Relaxed structures from a DFT study of B on Si's site next to Be on Si's site in SiC (P63mc)

They can include metastable forms and reference structures, such as a clean host or a free molecule. Learned potentials proposed many of the starting structures, and made any amorphous part.

A periodic cell (BBeC200Si198, net moment 1 μB), relaxed in r2SCAN:
400
Lattice="15.3893 0 0 -7.6947 13.3275 0 0 0 20.1545" pbc="T T T"
Si 0.003 -0.001 0.004
Si 3.079 -0.001 -0.001
Si 6.156 0 0
Si 9.233 0 0.003
Si 12.312 0 0.002
Si -1.539 2.666 0
Si 7.694 2.665 0
Si 10.772 2.665 0.001
Si -3.078 5.331 0
Si -0.001 5.332 -0.002
Si 3.078 5.332 -0.001
Si 6.155 5.331 0
Si 9.233 5.331 0
Si -4.617 7.997 0.001
Si -1.54 7.998 0
Si 1.539 7.998 0
Si 4.617 7.997 0
Si 7.695 7.997 0.001
Si -6.155 10.665 0.005
Si -3.078 10.663 0.001
Si -0.001 10.664 0.003
Si 3.078 10.663 0.002
Si 6.156 10.663 0.002
C 0.006 0 1.897
C 3.082 0.002 1.888
C 6.156 0.002 1.888
C 9.232 0 1.894
C 12.314 0 1.893
C -1.539 2.667 1.889
C 1.536 2.669 1.883
C 4.618 2.667 1.884
C 7.694 2.666 1.89
C 10.772 2.666 1.89
C -3.079 5.332 1.889
C -0.001 5.333 1.888
C 3.078 5.333 1.889
C 6.155 5.332 1.89
C 9.233 5.331 1.889
C -4.617 7.998 1.889
C -1.54 7.998 1.888
C 1.538 7.999 1.89
C 4.617 7.998 1.89
C 7.695 7.998 1.89
C -6.153 10.668 1.896
C -3.078 10.664 1.889
C -0.001 10.667 1.893
C 3.078 10.664 1.892
C 6.157 10.665 1.891
Si 0 1.778 2.52
Si 3.077 1.781 2.505
Si 6.155 1.776 2.522
Si 9.232 1.778 2.522
Si 12.311 1.778 2.521
Si -1.54 4.444 2.519
Si 1.538 4.445 2.516
Si 4.616 4.441 2.52
Si 7.694 4.442 2.52
Si 10.772 4.443 2.52
Si -3.079 7.109 2.52
Si -0.001 7.111 2.519
Si 3.077 7.11 2.52
Si 6.156 7.109 2.521
Si 9.234 7.109 2.521
Si -4.616 9.775 2.527
Si -1.54 9.776 2.523
Si 1.537 9.777 2.523
Si 4.618 9.776 2.522
Si 7.697 9.776 2.525
Si -6.145 12.443 2.536
Si -3.073 12.44 2.524
Si -0.005 12.444 2.532
Si 3.078 12.441 2.524
Si 6.16 12.441 2.525
C 0.001 1.781 4.415
C 3.075 1.797 4.394
C 6.151 1.778 4.415
C 9.231 1.779 4.417
C 12.311 1.779 4.416
C -1.54 4.444 4.415
C 1.536 4.449 4.412
C 4.614 4.44 4.42
C 7.693 4.442 4.415
C 10.771 4.443 4.416
C -3.079 7.109 4.415
C -0.001 7.112 4.414
C 3.077 7.111 4.417
C 6.155 7.107 4.417
C 9.233 7.108 4.416
C -4.615 9.773 4.416
C -1.541 9.777 4.412
C 1.536 9.78 4.419
C 4.619 9.777 4.419
C 7.7 9.779 4.415
C -3.069 12.439 4.415
C 3.078 12.443 4.42
C 6.167 12.444 4.422
C -6.128 12.453 4.446
C -0.012 12.45 4.432
Si 0.018 0.006 5.047
Si 3.124 0.022 5.047
Si 9.227 0.003 5.045
Si 12.316 0.002 5.041
Si -1.54 2.668 5.039
Si 1.536 2.673 5.032
Si 4.613 2.651 5.046
Si 7.69 2.665 5.04
Si 10.77 2.666 5.039
Si -3.08 5.333 5.039
Si -0.004 5.336 5.037
Si 3.077 5.331 5.04
Si 6.154 5.327 5.039
Si 9.232 5.331 5.039
Si -4.617 8.001 5.042
Si -1.543 8.005 5.039
Si 1.535 8.003 5.041
Si 4.617 8 5.041
Si 7.696 8.002 5.04
Si -0.012 10.672 5.047
Si 3.077 10.667 5.042
Si 6.165 10.666 5.045
Si 6.135 0.014 5.083
Si -6.138 10.667 5.074
Si -3.088 10.667 5.067
C 0.039 0.005 6.933
C 9.219 0.003 6.932
C 12.319 0.002 6.93
C 3.268 0.372 6.91
C 4.583 2.612 6.928
C 1.527 2.688 6.921
C 7.691 2.659 6.927
C 10.769 2.663 6.928
C 13.847 2.665 6.928
C -0.004 5.336 6.926
C 3.077 5.326 6.928
C 6.139 5.306 6.927
C 9.23 5.325 6.928
C 12.309 5.328 6.928
C -1.54 7.996 6.927
C 1.535 8.001 6.929
C 4.616 7.995 6.93
C 7.687 7.985 6.928
C 10.771 7.99 6.928
C -3.079 10.66 6.92
C -0.016 10.679 6.933
C 3.076 10.665 6.931
C 6.162 10.667 6.932
C 9.234 10.655 6.927
C 6.064 0.055 6.975
B 4.654 0.789 7.621
Si 1.573 0.912 7.587
Si 7.655 0.884 7.564
Si 10.767 0.888 7.56
Si 13.866 0.888 7.562
Si 3.074 3.536 7.563
Si 6.147 3.507 7.567
Si 9.228 3.548 7.56
Si -0.014 3.561 7.563
Si 12.307 3.552 7.56
Si -1.547 6.223 7.561
Si 1.535 6.221 7.561
Si 4.614 6.214 7.56
Si 7.692 6.205 7.562
Si 10.769 6.219 7.56
Si -3.087 8.905 7.558
Si -0.012 8.899 7.561
Si 3.076 8.888 7.561
Si 6.158 8.889 7.561
Si 9.238 8.898 7.56
Si 7.736 11.548 7.565
Si -1.599 11.582 7.568
Si 1.527 11.558 7.562
Si 4.621 11.554 7.562
Be -4.613 11.251 7.696
C 4.627 0.879 9.334
C -4.617 11.542 9.444
C 1.542 0.891 9.46
C 7.697 0.887 9.456
C 10.773 0.886 9.454
C 13.854 0.887 9.455
C 6.155 3.545 9.451
C 9.232 3.55 9.454
C -0.002 3.554 9.455
C 3.074 3.551 9.451
C 12.31 3.551 9.455
C -1.541 6.218 9.455
C 1.537 6.218 9.454
C 4.615 6.216 9.454
C 7.692 6.213 9.454
C 10.77 6.215 9.455
C -3.08 8.882 9.454
C -0.003 8.884 9.455
C 3.077 8.883 9.455
C 6.156 8.883 9.455
C 9.232 8.881 9.455
C -1.543 11.548 9.457
C 1.537 11.549 9.455
C 4.618 11.549 9.455
C 7.697 11.551 9.456
Si 6.138 0.004 10.048
Si 4.614 2.628 10.037
Si -4.591 13.304 10.021
Si 1.541 2.663 10.081
Si 7.692 2.658 10.078
Si 10.771 2.662 10.078
Si 13.85 2.663 10.08
Si -0.002 5.33 10.079
Si 3.077 5.325 10.076
Si 6.152 5.322 10.074
Si 9.232 5.326 10.078
Si 12.309 5.328 10.078
Si -1.544 7.997 10.077
Si 1.536 7.995 10.077
Si 4.617 7.993 10.077
Si 7.696 7.994 10.077
Si 10.771 7.995 10.076
Si -6.137 10.67 10.068
Si -3.096 10.67 10.069
Si -0.009 10.662 10.076
Si 3.076 10.66 10.078
Si 6.161 10.66 10.078
Si -7.688 13.323 10.078
Si 1.536 13.326 10.077
Si 4.619 13.325 10.078
C 3.085 0.003 11.941
C 4.616 2.655 11.943
C 0.002 0 11.966
C 6.15 0.002 11.95
C 9.233 -0.001 11.966
C 12.312 -0.001 11.967
C -1.539 2.664 11.968
C 1.538 2.665 11.967
C 7.694 2.664 11.966
C 10.772 2.664 11.967
C -0.001 5.33 11.967
C 3.077 5.329 11.964
C 6.154 5.327 11.963
C 9.233 5.329 11.967
C 12.311 5.329 11.967
C -1.54 7.995 11.967
C 1.538 7.996 11.966
C 4.616 7.995 11.966
C 7.694 7.994 11.966
C 10.772 7.994 11.967
C -3.076 10.658 11.967
C -0.001 10.661 11.965
C 3.078 10.661 11.966
C 6.156 10.661 11.966
C 9.232 10.658 11.966
Si 0.001 1.775 12.596
Si 3.081 1.769 12.584
Si 6.152 1.772 12.587
Si 9.232 1.775 12.597
Si 12.311 1.775 12.598
Si -1.54 4.441 12.598
Si 1.539 4.44 12.596
Si 4.615 4.431 12.584
Si 7.693 4.439 12.596
Si 10.772 4.441 12.598
Si -3.079 7.107 12.597
Si -0.001 7.107 12.597
Si 3.078 7.105 12.596
Si 6.155 7.104 12.595
Si 9.233 7.106 12.597
Si -4.616 9.773 12.595
Si -1.541 9.773 12.596
Si 1.537 9.773 12.597
Si 4.617 9.772 12.597
Si 7.697 9.772 12.596
Si -6.146 12.438 12.584
Si -3.08 12.438 12.585
Si -0.006 12.44 12.588
Si 3.077 12.438 12.597
Si 6.158 12.438 12.597
C 0 1.776 14.492
C 3.078 1.776 14.485
C 6.155 1.776 14.487
C 9.233 1.776 14.492
C 12.311 1.776 14.493
C -1.539 4.442 14.493
C 1.538 4.442 14.492
C 4.616 4.438 14.485
C 7.694 4.441 14.491
C 10.772 4.441 14.493
C -3.078 7.107 14.493
C 0 7.107 14.493
C 3.078 7.107 14.491
C 6.155 7.106 14.491
C 9.233 7.107 14.493
C -4.617 9.772 14.493
C -1.538 9.772 14.493
C 1.539 9.773 14.492
C 4.617 9.773 14.493
C 7.694 9.772 14.493
C -6.153 12.439 14.486
C -3.078 12.439 14.487
C -0.002 12.439 14.487
C 3.078 12.439 14.493
C 6.156 12.438 14.492
Si 0.003 -0.001 15.113
Si 3.079 0 15.11
Si 6.154 0 15.111
Si 9.232 -0.001 15.114
Si 12.312 -0.001 15.116
Si -1.539 2.664 15.116
Si 1.541 2.664 15.112
Si 4.616 2.663 15.11
Si 7.693 2.664 15.113
Si 10.772 2.665 15.116
Si -3.078 5.331 15.116
Si 0 5.331 15.115
Si 3.079 5.329 15.112
Si 6.154 5.329 15.112
Si 9.233 5.33 15.115
Si -4.617 7.997 15.116
Si -1.539 7.997 15.116
Si 1.539 7.997 15.115
Si 4.617 7.996 15.115
Si 7.694 7.996 15.116
Si -6.155 10.663 15.112
Si -3.078 10.663 15.112
Si -0.001 10.663 15.114
Si 3.078 10.662 15.116
Si 6.156 10.662 15.116
C 0.001 -0.001 17.004
C 3.078 0 17.002
C 6.156 0 17.002
C 9.233 -0.001 17.004
C 12.312 0 17.006
C -1.539 2.665 17.005
C 1.539 2.665 17.003
C 4.617 2.665 17.002
C 7.694 2.665 17.003
C 10.772 2.665 17.006
C -3.078 5.33 17.005
C 0 5.331 17.005
C 3.078 5.331 17.003
C 6.155 5.33 17.003
C 9.233 5.33 17.005
C -4.617 7.996 17.006
C -1.539 7.996 17.005
C 1.539 7.997 17.005
C 4.617 7.997 17.005
C 7.694 7.996 17.006
C -6.156 10.662 17.004
C -3.078 10.662 17.003
C 0 10.663 17.004
C 3.078 10.662 17.006
C 6.156 10.662 17.006
Si 1.54 0.888 17.634
Si 4.617 0.888 17.633
Si 7.694 0.888 17.634
Si 10.772 0.888 17.636
Si 13.852 0.888 17.636
Si 0 3.554 17.633
Si 3.078 3.554 17.632
Si 6.155 3.554 17.633
Si 9.233 3.553 17.635
Si 12.311 3.554 17.636
Si -1.539 6.22 17.635
Si 1.539 6.22 17.634
Si 4.617 6.219 17.634
Si 7.694 6.219 17.635
Si 10.772 6.22 17.636
Si -3.078 8.886 17.635
Si 0 8.886 17.636
Si 3.078 8.885 17.636
Si 6.156 8.885 17.636
Si 9.233 8.886 17.636
Si -4.617 11.551 17.634
Si -1.539 11.551 17.634
Si 1.539 11.551 17.636
Si 4.617 11.551 17.637
Si 7.696 11.551 17.636
C 1.54 0.889 19.53
C 4.617 0.889 19.529
C 7.695 0.889 19.531
C 10.773 0.888 19.533
C 13.852 0.888 19.534
C -0.001 3.555 19.529
C 3.078 3.555 19.529
C 6.156 3.555 19.529
C 9.233 3.554 19.531
C 12.311 3.554 19.531
C -1.54 6.22 19.531
C 1.539 6.221 19.531
C 4.617 6.22 19.531
C 7.694 6.22 19.531
C 10.772 6.22 19.531
C -3.078 8.886 19.531
C 0 8.887 19.532
C 3.078 8.886 19.532
C 6.156 8.886 19.532
C 9.233 8.887 19.533
C -4.617 11.551 19.53
C -1.539 11.551 19.531
C 1.539 11.551 19.532
C 4.617 11.551 19.533
C 7.695 11.551 19.533
Si 1.538 2.667 20.15
Si 4.618 2.666 20.15

A periodic cell (BBeC200Si198, charge -1), relaxed in r2SCAN:
400
Lattice="15.3893 0 0 -7.6947 13.3275 0 0 0 20.1545" pbc="T T T"
Si 3.078 0 0
Si 6.157 0 0.002
Si 9.235 0.001 0.004
Si 12.312 0.004 0.006
Si -1.539 2.667 0.001
Si 4.617 2.666 0.001
Si 7.696 2.666 0.003
Si 10.776 2.666 0.007
Si -3.077 5.331 0.004
Si 0 5.332 0.002
Si 3.077 5.331 0.001
Si 6.156 5.331 0.001
Si 9.235 5.33 0.003
Si -4.616 7.995 0.002
Si -1.537 7.995 0.005
Si 1.538 7.996 0.004
Si 4.616 7.997 0.002
Si 7.695 7.996 0.001
Si -6.155 10.661 -0.001
Si -3.077 10.661 0.002
Si 0.001 10.662 0.003
Si 3.078 10.664 0.004
Si 6.156 10.662 0.001
C 3.079 0 1.889
C 6.157 0 1.891
C 9.236 0.001 1.892
C 12.314 0.006 1.897
C -1.536 2.669 1.889
C 1.541 2.667 1.884
C 4.616 2.665 1.89
C 7.696 2.665 1.891
C 10.778 2.665 1.897
C -3.076 5.331 1.89
C 0.001 5.331 1.889
C 3.077 5.331 1.89
C 6.156 5.331 1.89
C 9.235 5.33 1.891
C -4.616 7.995 1.889
C -1.536 7.994 1.893
C 1.538 7.996 1.894
C 4.617 7.996 1.89
C 7.695 7.996 1.89
C -6.155 10.66 1.888
C -3.076 10.661 1.89
C 0.001 10.662 1.892
C 3.079 10.664 1.893
C 6.156 10.662 1.89
C -7.693 13.324 1.884
Si 0.002 1.775 2.507
Si 3.076 1.778 2.522
Si 6.157 1.777 2.523
Si 9.238 1.778 2.529
Si 12.32 1.785 2.54
Si -1.537 4.447 2.528
Si 1.537 4.443 2.524
Si 4.616 4.443 2.522
Si 7.697 4.442 2.524
Si 10.776 4.443 2.532
Si -3.076 7.106 2.528
Si 0.001 7.102 2.535
Si 3.077 7.107 2.524
Si 6.156 7.107 2.522
Si 9.235 7.106 2.523
Si -4.615 9.771 2.521
Si -1.537 9.77 2.525
Si 1.54 9.773 2.526
Si 4.617 9.774 2.522
Si 7.695 9.772 2.521
Si -6.154 12.437 2.518
Si -3.077 12.438 2.522
Si 0.003 12.44 2.525
Si 3.081 12.443 2.527
Si 6.156 12.439 2.522
C 0.015 1.765 4.394
C 3.073 1.778 4.42
C 6.154 1.778 4.417
C 9.242 1.78 4.417
C 12.336 1.794 4.447
C 1.537 4.44 4.416
C 4.615 4.443 4.416
C 7.694 4.443 4.417
C 10.774 4.444 4.419
C -1.536 4.451 4.417
C -3.076 7.104 4.414
C 0.002 7.094 4.433
C 3.077 7.106 4.417
C 6.155 7.107 4.416
C 9.234 7.107 4.417
C -4.615 9.771 4.415
C -1.536 9.769 4.419
C 1.541 9.773 4.42
C 4.617 9.773 4.417
C 7.695 9.772 4.416
C -6.153 12.434 4.412
C -3.078 12.438 4.417
C 0.003 12.44 4.419
C 3.086 12.447 4.423
C 6.158 12.438 4.416
Si 3.076 0 5.041
Si 6.157 0.001 5.042
Si 9.238 0.008 5.048
Si -1.498 2.697 5.049
Si 1.523 2.67 5.047
Si 4.611 2.667 5.04
Si 7.699 2.665 5.042
Si 3.073 5.328 5.042
Si 6.156 5.329 5.041
Si 9.238 5.328 5.045
Si -4.611 7.99 5.041
Si 1.536 7.991 5.047
Si 4.615 7.995 5.041
Si 7.696 7.994 5.041
Si -6.153 10.657 5.038
Si -3.076 10.658 5.041
Si 0.001 10.661 5.044
Si 3.08 10.667 5.043
Si 6.156 10.661 5.04
Si -7.691 13.322 5.034
Si 12.323 0.014 5.05
Si 10.784 2.679 5.083
Si -0.001 5.309 5.087
Si 12.309 5.323 5.078
Si -1.539 7.985 5.05
C 3.071 0.003 6.928
C 6.153 0.001 6.93
C 9.24 -0.001 6.934
C 12.334 0.032 6.934
C -1.118 2.643 6.911
C 1.477 2.664 6.927
C 4.587 2.665 6.928
C 7.681 2.665 6.929
C 10.772 2.665 6.933
C -3.074 5.326 6.928
C 3.07 5.332 6.928
C 6.15 5.332 6.929
C 9.231 5.331 6.93
C -4.617 7.996 6.928
C -1.53 7.977 6.935
C 1.534 7.984 6.933
C 4.613 7.995 6.929
C 7.692 7.995 6.929
C -6.154 10.656 6.927
C -3.077 10.658 6.929
C 0.001 10.659 6.931
C 3.082 10.668 6.93
C 6.153 10.659 6.929
C -7.682 13.305 6.921
C 0 5.226 6.977
Si 1.518 0.896 7.561
Si 4.609 0.889 7.559
Si 7.698 0.889 7.558
Si 10.782 0.929 7.561
Si 13.886 0.909 7.586
Si 9.25 3.548 7.556
B -0.074 3.642 7.616
Si 3.031 3.569 7.566
Si 6.143 3.557 7.561
Si -1.551 6.161 7.563
Si 1.511 6.189 7.563
Si 4.609 6.217 7.559
Si 7.697 6.215 7.559
Si 10.793 6.202 7.554
Si -3.072 8.87 7.558
Si -0.004 8.875 7.559
Si 3.073 8.882 7.56
Si 6.152 8.882 7.559
Si 9.235 8.877 7.56
Si -4.619 11.548 7.559
Si -1.539 11.549 7.559
Si 7.693 11.536 7.562
Si 1.539 11.555 7.559
Si 4.623 11.567 7.561
Be 12.037 3.72 7.679
C -0.007 3.569 9.336
C 1.533 0.888 9.451
C 4.612 0.889 9.453
C 7.692 0.889 9.455
C 10.772 0.889 9.458
C 13.852 0.891 9.46
C 3.069 3.558 9.451
C 6.149 3.554 9.454
C 9.23 3.553 9.455
C 12.3 3.56 9.45
C -1.544 6.22 9.457
C 1.539 6.223 9.457
C 4.614 6.22 9.455
C 7.692 6.219 9.455
C 10.771 6.22 9.454
C -3.079 8.885 9.454
C -0.002 8.885 9.455
C 3.077 8.887 9.455
C 6.154 8.885 9.455
C 9.232 8.884 9.455
C 7.693 11.55 9.455
C -4.619 11.551 9.454
C -1.541 11.551 9.454
C 1.538 11.552 9.456
C 4.617 11.554 9.455
Si -1.55 2.702 10.015
Si 1.502 2.684 10.033
Si -0.006 5.314 10.042
Si -0.003 0.004 10.078
Si 3.071 0.003 10.073
Si 6.154 0.001 10.075
Si 9.237 0.005 10.074
Si 12.309 0.008 10.074
Si 4.607 2.668 10.072
Si 7.696 2.668 10.073
Si 10.795 2.676 10.063
Si 3.07 5.334 10.075
Si 6.153 5.331 10.075
Si 9.237 5.328 10.072
Si 12.315 5.307 10.062
Si -1.541 7.987 10.072
Si 1.536 7.995 10.074
Si 4.614 7.997 10.076
Si 7.694 7.995 10.076
Si 10.774 7.989 10.074
Si -3.079 10.659 10.075
Si -0.001 10.661 10.075
Si 3.077 10.665 10.075
Si 6.153 10.663 10.077
Si 9.232 10.66 10.076
C -1.534 2.671 11.941
C 1.528 2.671 11.942
C -0.002 5.326 11.95
C 3.074 0.001 11.963
C 6.153 0.001 11.966
C 9.231 0.001 11.967
C 12.311 0.002 11.965
C 15.388 0 11.966
C 4.612 2.667 11.962
C 7.691 2.666 11.966
C 10.767 2.665 11.968
C -3.08 5.336 11.968
C 3.076 5.332 11.966
C 6.154 5.331 11.966
C 9.232 5.331 11.966
C -4.618 7.997 11.967
C -1.541 7.997 11.965
C 1.538 7.998 11.966
C 4.615 7.997 11.967
C 7.693 7.997 11.967
C -6.157 10.662 11.967
C -3.08 10.663 11.966
C -0.002 10.663 11.967
C 3.077 10.664 11.966
C 6.154 10.662 11.967
Si -0.008 1.785 12.581
Si 3.066 1.782 12.582
Si 6.152 1.779 12.593
Si 9.235 1.78 12.594
Si 12.315 1.787 12.581
Si -1.541 4.441 12.582
Si 1.531 4.442 12.584
Si 4.613 4.444 12.593
Si 7.695 4.443 12.594
Si 10.775 4.442 12.591
Si -3.079 7.105 12.593
Si -0.003 7.102 12.585
Si 3.075 7.108 12.594
Si 6.154 7.108 12.595
Si 9.234 7.107 12.594
Si -4.618 9.772 12.595
Si -1.54 9.772 12.594
Si 1.537 9.774 12.594
Si 4.615 9.775 12.595
Si 7.693 9.774 12.595
Si -6.159 12.441 12.594
Si -3.081 12.44 12.593
Si -0.001 12.44 12.594
Si 3.077 12.443 12.594
Si 6.153 12.442 12.594
C -0.001 1.778 14.485
C 3.073 1.779 14.484
C 6.153 1.778 14.491
C 9.231 1.777 14.493
C 12.313 1.779 14.486
C -1.539 4.443 14.487
C 1.537 4.443 14.486
C 4.615 4.443 14.491
C 7.693 4.443 14.492
C 10.771 4.443 14.492
C -3.079 7.11 14.493
C -0.001 7.107 14.487
C 3.077 7.109 14.492
C 6.154 7.109 14.493
C 9.233 7.109 14.493
C -4.618 9.774 14.492
C -1.54 9.774 14.492
C 1.538 9.774 14.492
C 4.615 9.774 14.493
C 7.693 9.774 14.493
C -6.157 12.439 14.491
C -3.08 12.44 14.491
C -0.001 12.44 14.493
C 3.077 12.44 14.492
C 6.155 12.439 14.492
Si -0.001 0.003 15.11
Si 3.076 0.002 15.11
Si 6.154 0.001 15.114
Si 9.233 0.002 15.115
Si 12.311 0.004 15.111
Si -1.539 2.667 15.109
Si 1.535 2.667 15.109
Si 4.613 2.666 15.11
Si 7.694 2.666 15.114
Si 10.773 2.666 15.111
Si -3.078 5.331 15.111
Si -0.002 5.33 15.109
Si 3.075 5.331 15.111
Si 6.155 5.331 15.114
Si 9.234 5.331 15.114
Si -4.617 7.997 15.114
Si -1.54 7.996 15.112
Si 1.537 7.996 15.112
Si 4.615 7.997 15.115
Si 7.694 7.996 15.115
Si -6.156 10.663 15.114
Si -3.079 10.663 15.114
Si -0.001 10.663 15.114
Si 3.077 10.664 15.115
Si 6.154 10.663 15.114
C -0.001 0.001 17.003
C 3.077 0.001 17.002
C 6.155 0 17.005
C 9.233 0 17.006
C 12.311 0.001 17.004
C -1.539 2.666 17.002
C 1.538 2.666 17.001
C 4.616 2.666 17.002
C 7.694 2.666 17.006
C 10.773 2.665 17.004
C -3.078 5.331 17.004
C 0 5.332 17.002
C 3.077 5.332 17.003
C 6.155 5.331 17.005
C 9.233 5.331 17.006
C -4.617 7.997 17.005
C -1.538 7.997 17.004
C 1.538 7.997 17.004
C 4.616 7.997 17.005
C 7.694 7.997 17.005
C -6.156 10.662 17.004
C -3.078 10.662 17.005
C 0 10.663 17.006
C 3.078 10.663 17.006
C 6.155 10.663 17.005
Si 1.538 0.89 17.632
Si 4.616 0.889 17.634
Si 7.695 0.889 17.636
Si 10.773 0.89 17.636
Si 13.85 0.89 17.634
Si -0.001 3.555 17.633
Si 3.077 3.555 17.633
Si 6.155 3.554 17.635
Si 9.235 3.554 17.636
Si 12.311 3.555 17.634
Si -1.539 6.219 17.635
Si 1.538 6.22 17.634
Si 4.616 6.22 17.635
Si 7.695 6.219 17.636
Si 10.773 6.219 17.635
Si -3.077 8.885 17.636
Si 0 8.885 17.636
Si 3.077 8.886 17.636
Si 6.155 8.885 17.636
Si 9.234 8.885 17.635
Si -4.617 11.551 17.634
Si -1.539 11.551 17.636
Si 1.539 11.551 17.637
Si 4.616 11.553 17.636
Si 7.694 11.551 17.633
C 1.539 0.889 19.529
C 4.617 0.889 19.531
C 7.695 0.888 19.532
C 10.773 0.889 19.533
C 13.851 0.89 19.531
C 0 3.555 19.529
C 3.079 3.555 19.529
C 6.156 3.554 19.531
C 9.235 3.553 19.534
C 12.312 3.554 19.531
C -1.538 6.22 19.531
C 1.539 6.22 19.531
C 4.617 6.22 19.531
C 7.695 6.219 19.532
C 10.773 6.219 19.531
C -3.077 8.885 19.532
C 0 8.885 19.533
C 3.077 8.886 19.533
C 6.155 8.885 19.532
C 9.234 8.885 19.531
C 7.695 11.55 19.529
C -4.616 11.551 19.531
C -1.538 11.551 19.532
C 1.539 11.551 19.533
C 4.617 11.553 19.534
Si 0 -0.001 20.151
Si 1.539 2.667 20.151
